| Compound | Space group | Case | Method | Result |
|---|---|---|---|---|
| Na2LuScO4 | No. 166 | temperature: 300 | r2SCAN | largest principal value of the r2SCAN BTE lattice thermal conductivity tensor at 300 K 11.01 W m⁻¹ K⁻¹; r2SCAN phonon thermal conductivity κph in the direction of poorest heat conduction at 300 K 3.15 W m⁻¹ K⁻¹; κL,max/κL,min (r2SCAN, 300 K) 3.5; isotopically pure average lattice thermal conductivity at 300 K (r2SCAN, BTE) 8.39 W m⁻¹ K⁻¹; mean ratio of phonon line width to phonon frequency at 300 K (DFT-BTE, r2SCAN) 2.3 %; cutoff MFP giving half of the total lattice thermal conductivity at 300 K by the BTE with the r2SCAN meta-GGA 21.3 nm |
| LuZnAsO | R-3m | temperature: 300 | r2SCAN | largest principal value of the r2SCAN BTE lattice thermal conductivity tensor at 300 K 4.63 W m⁻¹ K⁻¹; lattice thermal conductivity along the least conductive direction at 300 K (BTE, r2SCAN) 2.97 W m⁻¹ K⁻¹; κL anisotropy (max/min) at 300 K from the r²SCAN phonon BTE 1.56; isotopically pure average lattice thermal conductivity at 300 K (r2SCAN, BTE) 4.11 W m⁻¹ K⁻¹; mean relative phonon linewidth at 300 K (r2SCAN) 3.0 %; cutoff MFP giving half of the total lattice thermal conductivity at 300 K by the BTE with the r2SCAN meta-GGA 22.4 nm |
| NaZnGaN2 | No. 156 | temperature: 300 | r2SCAN | largest principal value of the r2SCAN BTE lattice thermal conductivity tensor at 300 K 11.31 W m⁻¹ K⁻¹; r2SCAN phonon thermal conductivity κph in the direction of poorest heat conduction at 300 K 4.10 W m⁻¹ K⁻¹; κL,max/κL,min (r2SCAN, 300 K) 2.8; isotopically pure average lattice thermal conductivity at 300 K (r2SCAN, BTE) 9.06 W m⁻¹ K⁻¹; mean relative phonon linewidth at 300 K (r2SCAN) 1.6 %; 4-phonon to total scattering rate ratio for heat-carrying modes (phonon BTE, r2SCAN, 300 K) 11 % |
| Sc2GaO3(BO3) | No. 12 | temperature: 300 | r2SCAN | largest principal value of the r2SCAN BTE lattice thermal conductivity tensor at 300 K 12.58 W m⁻¹ K⁻¹; lattice thermal conductivity along the least conductive direction at 300 K (BTE, r2SCAN) 4.74 W m⁻¹ K⁻¹; κL anisotropy (max/min) at 300 K from the r²SCAN phonon BTE 2.65; isotopically pure average lattice thermal conductivity at 300 K (r2SCAN, BTE) 8.23 W m⁻¹ K⁻¹; mean ratio of phonon line width to phonon frequency at 300 K (DFT-BTE, r2SCAN) 1.8 %; Wigner coherence term as a fraction of the total lattice thermal conductivity at 300 K (r2SCAN, Boltzmann transport) 6 % |
| Ba3SrB8S16 | No. 89 | temperature: 300 | r2SCAN | largest principal value of the r2SCAN BTE lattice thermal conductivity tensor at 300 K 17.00 W m⁻¹ K⁻¹; isotopically pure average lattice thermal conductivity at 300 K (r2SCAN, BTE) 7.54 W m⁻¹ K⁻¹; 4-phonon to total scattering rate ratio for heat-carrying modes (phonon BTE, r2SCAN, 300 K) 6 %; cutoff MFP giving half of the total lattice thermal conductivity at 300 K by the BTE with the r2SCAN meta-GGA 15.7 nm |
| monoclinic Y2O3 | C2/m | temperature: 300 | r2SCAN | largest principal value of the r2SCAN BTE lattice thermal conductivity tensor at 300 K 5.22 W m⁻¹ K⁻¹; isotopically pure average lattice thermal conductivity at 300 K (r2SCAN, BTE) 4.53 W m⁻¹ K⁻¹; 4-phonon to total scattering rate ratio for heat-carrying modes (phonon BTE, r2SCAN, 300 K) 12 %; cutoff MFP giving half of the total lattice thermal conductivity at 300 K by the BTE with the r2SCAN meta-GGA 30.2 nm |
| NdY2O3Br3 | No. 129 | temperature: 300 | r²SCAN+rVV10 | largest principal value of the r2SCAN BTE lattice thermal conductivity tensor at 300 K 6.96 W m⁻¹ K⁻¹; isotopically pure average lattice thermal conductivity at 300 K (r2SCAN, BTE) 4.90 W m⁻¹ K⁻¹; 4-phonon to total scattering rate ratio for heat-carrying modes (phonon BTE, r2SCAN, 300 K) 10 %; cutoff MFP giving half of the total lattice thermal conductivity at 300 K by the BTE with the r2SCAN meta-GGA 9.1 nm |
| La3HoO4Te2 | No. 38 | temperature: 300 | r2SCAN | largest principal value of the r2SCAN BTE lattice thermal conductivity tensor at 300 K 4.77 W m⁻¹ K⁻¹; isotopically pure average lattice thermal conductivity at 300 K (r2SCAN, BTE) 3.79 W m⁻¹ K⁻¹; 4-phonon to total scattering rate ratio for heat-carrying modes (phonon BTE, r2SCAN, 300 K) 8 %; cutoff MFP giving half of the total lattice thermal conductivity at 300 K by the BTE with the r2SCAN meta-GGA 13.9 nm; κph,a (300 K, r2SCAN BTE) 4.77 W m⁻¹ K⁻¹; κL along b at 300 K (r2SCAN, phonon BTE) 4.67 W m⁻¹ K⁻¹ |
| CsDySiS4 | No. 19 | temperature: 300 | r2SCAN | largest principal value of the r2SCAN BTE lattice thermal conductivity tensor at 300 K 1.22 W m⁻¹ K⁻¹; isotopically pure average lattice thermal conductivity at 300 K (r2SCAN, BTE) 0.84 W m⁻¹ K⁻¹; 4-phonon to total scattering rate ratio for heat-carrying modes (phonon BTE, r2SCAN, 300 K) 14 %; cutoff MFP giving half of the total lattice thermal conductivity at 300 K by the BTE with the r2SCAN meta-GGA 10.9 nm |
| La2MgGeO6 | No. 148 | temperature: 300, grain: 20 | r2SCAN | largest principal value of the r2SCAN BTE lattice thermal conductivity tensor at 300 K 3.64 W m⁻¹ K⁻¹; isotopically pure average lattice thermal conductivity at 300 K (r2SCAN, BTE) 3.05 W m⁻¹ K⁻¹; 4-phonon to total scattering rate ratio for heat-carrying modes (phonon BTE, r2SCAN, 300 K) 16 %; cutoff MFP giving half of the total lattice thermal conductivity at 300 K by the BTE with the r2SCAN meta-GGA 5.6 nm |
| NaLi2PS4 | Pna21 | temperature: 300 | r2SCAN | largest principal value of the r2SCAN BTE lattice thermal conductivity tensor at 300 K 1.18 W m⁻¹ K⁻¹; isotopically pure average lattice thermal conductivity at 300 K (r2SCAN, BTE) 0.92 W m⁻¹ K⁻¹; 4-phonon to total scattering rate ratio for heat-carrying modes (phonon BTE, r2SCAN, 300 K) 17 %; cutoff MFP giving half of the total lattice thermal conductivity at 300 K by the BTE with the r2SCAN meta-GGA 20.1 nm |
| CsNbWN4 | P63 | temperature: 300 | r2SCAN | largest principal value of the r2SCAN BTE lattice thermal conductivity tensor at 300 K 2.08 W m⁻¹ K⁻¹; lattice thermal conductivity along the least conductive direction at 300 K (BTE, r2SCAN) 1.29 W m⁻¹ K⁻¹; κL anisotropy (max/min) at 300 K from the r²SCAN phonon BTE 1.61; isotopically pure average lattice thermal conductivity at 300 K (r2SCAN, BTE) 1.55 W m⁻¹ K⁻¹; mean relative phonon linewidth at 300 K (r2SCAN) 6.0 %; r2SCAN coherence fraction κC/(κP + κC) at 300 K 27 % |
| hexagonal Y2O2S | - | temperature: 300, grain: 20 | r2SCAN | largest principal value of the r2SCAN BTE lattice thermal conductivity tensor at 300 K 17.54 W m⁻¹ K⁻¹; isotopically pure average lattice thermal conductivity at 300 K (r2SCAN, BTE) 15.94 W m⁻¹ K⁻¹; 4-phonon to total scattering rate ratio for heat-carrying modes (phonon BTE, r2SCAN, 300 K) 3 %; cutoff MFP giving half of the total lattice thermal conductivity at 300 K by the BTE with the r2SCAN meta-GGA 57.5 nm |
| RaHfN2 | No. 129 | temperature: 300 | r2SCAN | largest principal value of the r2SCAN BTE lattice thermal conductivity tensor at 300 K 7.35 W m⁻¹ K⁻¹; r2SCAN phonon thermal conductivity κph in the direction of poorest heat conduction at 300 K 3.63 W m⁻¹ K⁻¹; κL,max/κL,min (r2SCAN, 300 K) 2.0; isotopically pure average lattice thermal conductivity at 300 K (r2SCAN, BTE) 6.12 W m⁻¹ K⁻¹; mean relative phonon linewidth at 300 K (r2SCAN) 1.7 %; Wigner coherence term as a fraction of the total lattice thermal conductivity at 300 K (r2SCAN, Boltzmann transport) 2 % |
| CsNa2Ag3P2 | No. 166 | temperature: 300 | r2SCAN | largest principal value of the r2SCAN BTE lattice thermal conductivity tensor at 300 K 0.69 W m⁻¹ K⁻¹; lattice thermal conductivity along the least conductive direction at 300 K (BTE, r2SCAN) 0.58 W m⁻¹ K⁻¹; κL anisotropy (max/min) at 300 K from the r²SCAN phonon BTE 1.18; isotopically pure average lattice thermal conductivity at 300 K (r2SCAN, BTE) 0.62 W m⁻¹ K⁻¹; mean ratio of phonon line width to phonon frequency at 300 K (DFT-BTE, r2SCAN) 6.0 %; cutoff MFP giving half of the total lattice thermal conductivity at 300 K by the BTE with the r2SCAN meta-GGA 4.8 nm |
| Zn2Pt3O8 | No. 186 | temperature: 300 | r2SCAN | largest principal value of the r2SCAN BTE lattice thermal conductivity tensor at 300 K 21.99 W m⁻¹ K⁻¹; isotopically pure average lattice thermal conductivity at 300 K (r2SCAN, BTE) 17.36 W m⁻¹ K⁻¹; 4-phonon to total scattering rate ratio for heat-carrying modes (phonon BTE, r2SCAN, 300 K) 6 %; cutoff MFP giving half of the total lattice thermal conductivity at 300 K by the BTE with the r2SCAN meta-GGA 103.9 nm |
| PtGeS | Pca21 | temperature: 300 | r2SCAN | largest principal value of the r2SCAN BTE lattice thermal conductivity tensor at 300 K 25.97 W m⁻¹ K⁻¹; isotopically pure average lattice thermal conductivity at 300 K (r2SCAN, BTE) 23.65 W m⁻¹ K⁻¹; 4-phonon to total scattering rate ratio for heat-carrying modes (phonon BTE, r2SCAN, 300 K) 3 %; cutoff MFP giving half of the total lattice thermal conductivity at 300 K by the BTE with the r2SCAN meta-GGA 142.0 nm |
| Li2BaSnSe4 | No. 121 | temperature: 300 | r2SCAN | largest principal value of the r2SCAN BTE lattice thermal conductivity tensor at 300 K 2.10 W m⁻¹ K⁻¹; isotopically pure average lattice thermal conductivity at 300 K (r2SCAN, BTE) 1.98 W m⁻¹ K⁻¹; 4-phonon to total scattering rate ratio for heat-carrying modes (phonon BTE, r2SCAN, 300 K) 8 %; cutoff MFP giving half of the total lattice thermal conductivity at 300 K by the BTE with the r2SCAN meta-GGA 18.2 nm |
| CaBr2 | No. 60 | temperature: 300 | r²SCAN+rVV10 | largest principal value of the r2SCAN BTE lattice thermal conductivity tensor at 300 K 1.31 W m⁻¹ K⁻¹; lattice thermal conductivity along the least conductive direction at 300 K (BTE, r2SCAN) 1.07 W m⁻¹ K⁻¹; κL anisotropy (max/min) at 300 K from the r²SCAN phonon BTE 1.22; isotopically pure average lattice thermal conductivity at 300 K (r2SCAN, BTE) 1.18 W m⁻¹ K⁻¹; mode-averaged phonon linewidth normalized by frequency at 300 K in r2SCAN with van der Waals corrections 3.2 %; coherence fraction κC/(κP + κC) at 300 K in vdW-corrected r2SCAN 15 % |
| SrTm2UO7 | Cmcm | temperature: 300 | r2SCAN | largest principal value of the r2SCAN BTE lattice thermal conductivity tensor at 300 K 2.67 W m⁻¹ K⁻¹; isotopically pure average lattice thermal conductivity at 300 K (r2SCAN, BTE) 2.52 W m⁻¹ K⁻¹; 4-phonon to total scattering rate ratio for heat-carrying modes (phonon BTE, r2SCAN, 300 K) 12 %; cutoff MFP giving half of the total lattice thermal conductivity at 300 K by the BTE with the r2SCAN meta-GGA 18.5 nm |
| Rb2Pt3Se4 | No. 69 | temperature: 300 | r²SCAN+rVV10 | largest principal value of the r2SCAN BTE lattice thermal conductivity tensor at 300 K 2.04 W m⁻¹ K⁻¹; lattice thermal conductivity along the least conductive direction at 300 K (BTE, r2SCAN) 0.55 W m⁻¹ K⁻¹; κL anisotropy (max/min) at 300 K from the r²SCAN phonon BTE 3.73; isotopically pure average lattice thermal conductivity at 300 K (r2SCAN, BTE) 1.52 W m⁻¹ K⁻¹; mode-averaged phonon linewidth normalized by frequency at 300 K in r2SCAN with van der Waals corrections 1.7 %; coherence fraction κC/(κP + κC) at 300 K in vdW-corrected r2SCAN 6 % |
| Li2Zn3Mo4N8 | No. 166 | temperature: 300 | r2SCAN | largest principal value of the r2SCAN BTE lattice thermal conductivity tensor at 300 K 18.14 W m⁻¹ K⁻¹; isotopically pure average lattice thermal conductivity at 300 K (r2SCAN, BTE) 14.20 W m⁻¹ K⁻¹; 4-phonon to total scattering rate ratio for heat-carrying modes (phonon BTE, r2SCAN, 300 K) 14 %; cutoff MFP giving half of the total lattice thermal conductivity at 300 K by the BTE with the r2SCAN meta-GGA 13.9 nm; κph,a (300 K, r2SCAN BTE) 18.14 W m⁻¹ K⁻¹; κL along b at 300 K (r2SCAN, phonon BTE) 18.14 W m⁻¹ K⁻¹ |
| LiThCuP2 | P-3m1 | temperature: 300 | r2SCAN | largest principal value of the r2SCAN BTE lattice thermal conductivity tensor at 300 K 5.11 W m⁻¹ K⁻¹; r2SCAN phonon thermal conductivity κph in the direction of poorest heat conduction at 300 K 1.53 W m⁻¹ K⁻¹; κL,max/κL,min (r2SCAN, 300 K) 3.4; isotopically pure average lattice thermal conductivity at 300 K (r2SCAN, BTE) 3.95 W m⁻¹ K⁻¹; mean relative phonon linewidth at 300 K (r2SCAN) 1.5 %; Wigner coherence term as a fraction of the total lattice thermal conductivity at 300 K (r2SCAN, Boltzmann transport) 3 % |
| CaPtO3 | No. 63 | temperature: 300 | r2SCAN | largest principal value of the r2SCAN BTE lattice thermal conductivity tensor at 300 K 45.79 W m⁻¹ K⁻¹; lattice thermal conductivity along the least conductive direction at 300 K (BTE, r2SCAN) 12.12 W m⁻¹ K⁻¹; κL anisotropy (max/min) at 300 K from the r²SCAN phonon BTE 3.78; isotopically pure average lattice thermal conductivity at 300 K (r2SCAN, BTE) 26.98 W m⁻¹ K⁻¹; mean ratio of phonon line width to phonon frequency at 300 K (DFT-BTE, r2SCAN) 0.7 %; Wigner coherence term as a fraction of the total lattice thermal conductivity at 300 K (r2SCAN, Boltzmann transport) 1 % |
| LiCu2TaS4 | No. 111 | temperature: 300 | r2SCAN | largest principal value of the r2SCAN BTE lattice thermal conductivity tensor at 300 K 6.78 W m⁻¹ K⁻¹; isotopically pure average lattice thermal conductivity at 300 K (r2SCAN, BTE) 5.23 W m⁻¹ K⁻¹; 4-phonon to total scattering rate ratio for heat-carrying modes (phonon BTE, r2SCAN, 300 K) 11 %; cutoff MFP giving half of the total lattice thermal conductivity at 300 K by the BTE with the r2SCAN meta-GGA 81.4 nm |
| Tl2Cu2Sn3Se8 | C2/m | temperature: 300 | r2SCAN | largest principal value of the r2SCAN BTE lattice thermal conductivity tensor at 300 K 0.99 W m⁻¹ K⁻¹; isotopically pure average lattice thermal conductivity at 300 K (r2SCAN, BTE) 0.72 W m⁻¹ K⁻¹; mean relative phonon linewidth at 300 K (r2SCAN) 4.8 %; r2SCAN coherence fraction κC/(κP + κC) at 300 K 22 %; 4-phonon to total scattering rate ratio for heat-carrying modes (phonon BTE, r2SCAN, 300 K) 17 %; cutoff MFP giving half of the total lattice thermal conductivity at 300 K by the BTE with the r2SCAN meta-GGA 4.7 nm |
| SmVO4 | No. 14 | temperature: 300 | r2SCAN | largest principal value of the r2SCAN BTE lattice thermal conductivity tensor at 300 K 2.57 W m⁻¹ K⁻¹; isotopically pure average lattice thermal conductivity at 300 K (r2SCAN, BTE) 2.33 W m⁻¹ K⁻¹; 4-phonon to total scattering rate ratio for heat-carrying modes (phonon BTE, r2SCAN, 300 K) 9 %; cutoff MFP giving half of the total lattice thermal conductivity at 300 K by the BTE with the r2SCAN meta-GGA 11.0 nm |
| LaBiS3 | No. 11 | temperature: 300 | r2SCAN | largest principal value of the r2SCAN BTE lattice thermal conductivity tensor at 300 K 2.31 W m⁻¹ K⁻¹; isotopically pure average lattice thermal conductivity at 300 K (r2SCAN, BTE) 1.53 W m⁻¹ K⁻¹; mean relative phonon linewidth at 300 K (r2SCAN) 3.3 %; r2SCAN coherence fraction κC/(κP + κC) at 300 K 17 %; 4-phonon to total scattering rate ratio for heat-carrying modes (phonon BTE, r2SCAN, 300 K) 8 %; cutoff MFP giving half of the total lattice thermal conductivity at 300 K by the BTE with the r2SCAN meta-GGA 18.4 nm |
| Li2GeSe3 | No. 36 | temperature: 300 | r2SCAN | largest principal value of the r2SCAN BTE lattice thermal conductivity tensor at 300 K 5.97 W m⁻¹ K⁻¹; r2SCAN phonon thermal conductivity κph in the direction of poorest heat conduction at 300 K 1.56 W m⁻¹ K⁻¹; κL,max/κL,min (r2SCAN, 300 K) 3.8; isotopically pure average lattice thermal conductivity at 300 K (r2SCAN, BTE) 3.43 W m⁻¹ K⁻¹; mean relative phonon linewidth at 300 K (r2SCAN) 2.2 %; Wigner coherence term as a fraction of the total lattice thermal conductivity at 300 K (r2SCAN, Boltzmann transport) 3 % |
| dolomite-type CaSn(BO3)2 | - | temperature: 300 | r2SCAN | largest principal value of the r2SCAN BTE lattice thermal conductivity tensor at 300 K 13.07 W m⁻¹ K⁻¹; isotopically pure average lattice thermal conductivity at 300 K (r2SCAN, BTE) 11.50 W m⁻¹ K⁻¹; 4-phonon to total scattering rate ratio for heat-carrying modes (phonon BTE, r2SCAN, 300 K) 4 %; cutoff MFP giving half of the total lattice thermal conductivity at 300 K by the BTE with the r2SCAN meta-GGA 53.0 nm |
| M′-SmTaO4 | - | temperature: 300 | r2SCAN | largest principal value of the r2SCAN BTE lattice thermal conductivity tensor at 300 K 9.31 W m⁻¹ K⁻¹; isotopically pure average lattice thermal conductivity at 300 K (r2SCAN, BTE) 7.64 W m⁻¹ K⁻¹; 4-phonon to total scattering rate ratio for heat-carrying modes (phonon BTE, r2SCAN, 300 K) 4 %; cutoff MFP giving half of the total lattice thermal conductivity at 300 K by the BTE with the r2SCAN meta-GGA 39.0 nm |
| rock-salt InN | - | - | r2SCAN | largest principal value of the r2SCAN BTE lattice thermal conductivity tensor at 300 K 14.38 W m⁻¹ K⁻¹; cutoff MFP giving half of the total lattice thermal conductivity at 300 K by the BTE with the r2SCAN meta-GGA 55.1 nm; isotopically pure average lattice thermal conductivity at 300 K (r2SCAN, BTE) 14.39 W m⁻¹ K⁻¹; 4-phonon to total scattering rate ratio for heat-carrying modes (phonon BTE, r2SCAN, 300 K) 9 % |